DFT results

LiVSe2 [R3m], magnesium at the vanadium position (Mg_V), 1/7 substitution by r2SCAN+rVV10 => net spin magnetization integrated over the cell 11 μB, largest single-site spin moment (m_max) 1.919 μB
LuFe4Al8 [I4/mmm], neutral aluminum vacancy (V_Al) (14-fold site), 26 atoms/cell by hybrid DFT (HSE06) (remark: doubtful) => net spin magnetization integrated over the cell 18.92 μB